Calculated properties

a MgPt2Sn3(102) slab in I-42d, no. 122 was studied in DFT-PBEsol, where its surface formation energy equals 0.9 J m⁻².
Within revTPSS, V2CrB6 in P6/mmm, no. 191 (remark: the magnetic order is undecided) is found to have a maximum magnetic moment on an individual atom of 1.17 μB, a spontaneous magnetization of 0.17 T, an absolute DOS spin polarization at EF of 3 % and a magnetic energy difference ΔE = E_other − EFM (lowest-energy other order) of -4 meV per magnetic atom.
Within DFT-r2SCAN, Co10Ni3Si30 in R-3m, no. 166 is found to have an elastic shear modulus of 71 GPa and an E-modulus of 186 GPa.
manganese monoarsenide (MnAs) in Fm-3m, no. 225 was studied in DFT-r2SCAN, where its magnetic moment equals 2.0 μ_B/atom. In experiments on MnAs (phase not stated), the saturation moment per atom is 1.7 μB (low-temperature saturation value).
The (010) surface of Pd13Be11Zn2 in Cmmm was studied in RPBE, where its carbon adsorption energy calculated with the RPBE functional equals 4.90 eV, its RPBE Ead(CH3) equals 1.40 eV and its E_ads(C) − E_ads(CH3) (RPBE) equals 3.50 eV.
Mg8Hg7RhTe16 in R3m, no. 160 was studied in r2SCAN+rVV10, where its volume equals 34 Å3/atom.
S on As's site in ZnAlAsTe in Pmn21 was studied in the study of a defect in HSE06 (with r2SCAN's lattice and size correction), where its ionisation energy of the S donor (E_CBM − ED) from HSE06 equals 0.45 eV, its acceptor transition level of the defect above the valence band maximum (HSE06) equals 1.62 eV and its min(ET − EV, EC − ET) for the deepest defect level in HSE06 equals 0.45 eV.
Within DFT-r2SCAN, Rb2Mg3Mo6O16 in P-3m1, no. 164 is found to have a density of 5.08 g/cm^3, an E_compound − E_competing phases of 45 meV atom⁻¹ and an atomisation energy per atom of 5.48 eV/atom.